According to DFT-r2SCAN, NbCs3F8 (space group I-42m) has an energy of formation of -3.3 eV per atom. At the DFT-r2SCAN level, PbLi6Si (space group R-3m) shows an energy of formation of -0.3 eV per atom. At the DFT-r2SCAN level, copper gallium telluride (space group C222) shows an energy of formation of -0.3 eV per atom. In experiments on CuGaTe2 (I-42d), the formation enthalpy is -168.2 kJ/mol, or -0.4358 eV/atom. According to DFT-r2SCAN, PdTi3O (space group Pm-3m) has an energy of formation of -1.4 eV per atom.